Formula  Space group  Theory  Remark  Formation energy [eV/atom]
PdCuAl2  P4/mmm  RPA@r²SCAN  -  -0.56
Sn4GeTe5  I4  r²SCAN+rVV10  doubtful: it includes the strain energy of another functional's geometry  -0.23